Compound & Symmetry & Case & Functional & Remark & Result & measured \\
\hline
ClPZr & P3m1, trigonal & biaxial ε$_∥$ = -1.2%, (0001) plane & DFT-LDA & - & lowest Γ-point phonon frequency excluding acoustic modes (imaginary reported as negative) 145.7 cm^-1 & - \\
ordered CdSe$_{0.5}$Te$_{0.5}$ & P$\bar{4}$m2, tetragonal & - & GGA-PBEsol & - & lowest Γ-point phonon frequency excluding acoustic modes (imaginary reported as negative) 37.92 cm^-1 & - \\
Ga$_5$N$_6$Sc & R3, rhombohedral & - & GFN1-xTB (tight binding) & - & lowest Γ-point phonon frequency excluding acoustic modes (imaginary reported as negative) 84.02 cm^-1 & - \\
ordered CsGeCl$_{1.5}$Br$_{1.5}$ & Cm, monoclinic & - & GGA-PBEsol & - & lowest Γ-point phonon frequency excluding acoustic modes (imaginary reported as negative) 27.57 cm^-1 & - \\
AlNbO$_4$ & P$\bar{4}$m2, tetragonal & - & MACE-MPA-0 (machine-learned potential) & - & lowest Γ-point phonon frequency excluding acoustic modes (imaginary reported as negative) 31.52 cm^-1 & - \\
rock-salt LaS & Fm-3m & +2% biaxial strain in the (001) plane, other dimensions held & GGA-PBE & - & lowest Γ-point phonon frequency excluding acoustic modes (imaginary reported as negative) 225.9 cm^-1 & - \\
CuAu-I Ga$_{0.5}$Al$_{0.5}$As & - & - & SevenNet-l3i5 (machine-learned potential) & - & lowest Γ-point phonon frequency excluding acoustic modes (imaginary reported as negative) 94.15 cm^-1 & - \\
MoNiSi$_4$ & R$\bar{3}$m, rhombohedral & - & MACE-MPA-0 (machine-learned potential) & doubtful: it relaxed to a cell whose proportions differ from the given one's by over 8% & lowest Γ-point phonon frequency excluding acoustic modes (imaginary reported as negative) 70.84 cm^-1 & - \\
AgBiCl$_4$ & - & free-standing 2D crystal & GGA-PBEsol & - & lowest Γ-point phonon frequency excluding acoustic modes (imaginary reported as negative) 22.43 cm^-1 & - \\
MoO$_5$W & Pmma, orthorhombic & - & PET-OMat-S (machine-learned potential) & - & lowest Γ-point phonon frequency excluding acoustic modes (imaginary reported as negative) -68.39 cm^-1 & - \\
AgAlNi & R3m, rhombohedral & - & SevenNet-l3i5 (machine-learned potential) & - & lowest Γ-point phonon frequency excluding acoustic modes (imaginary reported as negative) 75.86 cm^-1 & - \\
CdNa$_2$Sn & P6$_3$/mmc, hexagonal & - & GGA-PBEsol & - & lowest Γ-point phonon frequency excluding acoustic modes (imaginary reported as negative) 33.49 cm^-1 & - \\
Cl$_4$Cs$_2$Pd & P4/mmm, tetragonal & cell parameters taken from Tl$_2$PdCl$_4$ & GGA-PBE & - & lowest Γ-point phonon frequency excluding acoustic modes (imaginary reported as negative) 65.44 cm^-1 & - \\
ordered Na$_{0.5}$Li$_{0.5}$S & P6$_3$/mmc, hexagonal & - & PET-OMAD-S (machine-learned potential) & - & lowest Γ-point phonon frequency excluding acoustic modes (imaginary reported as negative) -45.34 cm^-1 & - \\
BiSbO4 & Cmmm & at 8 GPa & GGA-PBE & - & lowest Γ-point phonon frequency excluding acoustic modes (imaginary reported as negative) -44.17 cm^-1 & - \\
w-BN & - & uniaxial strain ε = +3% along [0001] & GGA-PBEsol & - & lowest Γ-point phonon frequency excluding acoustic modes (imaginary reported as negative) 463.5 cm^-1; ε$_∞$ (isotropic average) 4.699 & unstrained BN (cubic): electronic permittivity = 4.5 (polycrystal, 298 K, hot-pressed compact of crystallites, infrared reflectivity oscillator analysis) \\
La$_2$PtS$_6$Ti & Fm$\bar{3}$m, cubic & - & MACE-MPA-0 (machine-learned potential) & - & lowest Γ-point phonon frequency excluding acoustic modes (imaginary reported as negative) -165.5 cm^-1 & - \\
rutile (O$_2$Ti) & - & biaxial ε$_∥$ = +1.5%, (001) plane & GFN1-xTB (tight binding) & - & lowest Γ-point phonon frequency excluding acoustic modes (imaginary reported as negative) -171.7 cm^-1 & - \\
F$_4$NaY & R$\bar{3}$m, rhombohedral & uniaxial strain ε = +1.5% along [0001] & GGA-PBE & doubtful & lowest Γ-point phonon frequency excluding acoustic modes (imaginary reported as negative) 90.05 cm^-1 & - \\
IrRu & P$\bar{6}$m2, hexagonal & biaxial ε$_∥$ = -1.2%, (0001) plane & CHGNet 0.3.0 (machine-learned potential) & - & lowest Γ-point phonon frequency excluding acoustic modes (imaginary reported as negative) 99.21 cm^-1 & - \\
Pt6GaAs & P4/mmm & - & PET-OMAD-S (machine-learned potential) & - & lowest Γ-point phonon frequency excluding acoustic modes (imaginary reported as negative) -62.25 cm^-1 & - \\
cubic perovskite BaO$_3$Zr & - & P = 5 GPa & r2SCAN meta-GGA & - & lowest Γ-point phonon frequency excluding acoustic modes (imaginary reported as negative) 116.8 cm^-1 & - \\
TaMoGe2Si2 & Cm & - & PET-OMAD-S (machine-learned potential) & - & lowest Γ-point phonon frequency excluding acoustic modes (imaginary reported as negative) 146.1 cm^-1 & - \\
B$_2$S$_2$Te & I4$_1$md, tetragonal & - & GGA-PBE & - & lowest Γ-point phonon frequency excluding acoustic modes (imaginary reported as negative) 90.36 cm^-1; ε$_∞$ (isotropic average) 8.277; static refractive index n(0) averaged over directions 2.877 & - \\